Calculated properties

Calculations on a neutral Pd monovacancy in D022 Pd$_{3}$Ta with r2SCAN with the RPA's correction yield a palladium vacancy energy E$_{vac}$ with the random-phase approximation (RPA) correction of 2.28 eV. Calculations on a neutral Pd monovacancy in Pd$_{2}$Ta (I4/mmm) with r2SCAN with the RPA's correction yield a palladium vacancy energy E$_{vac}$ with the random-phase approximation (RPA) correction of 2.67 eV. With r2SCAN with the RPA's correction, we obtain for a neutral Pd monovacancy in CuPd$_{2}$Ta (I4/mmm) a palladium vacancy energy E$_{vac}$ with the random-phase approximation (RPA) correction of 2.84 eV. Calculations on a neutral Pd monovacancy in AuPd$_{2}$Hf (I4/mmm) with r2SCAN with the RPA's correction yield a palladium vacancy energy E$_{vac}$ with the random-phase approximation (RPA) correction of 2.54 eV.